Calculated properties

crystal, space group, system, functional, remark, highest Γ-point phonon frequency [cm⁻¹]
CdSn2Se2Te, P3m1, -3% biaxial strain in the (0001) plane, DFT (r2SCAN), without LO-TO splitting, 157
A15 V₃Au, -, ε_biax = +2.4% in the (001) plane, hybrid DFT (HSE06), without LO-TO splitting, 271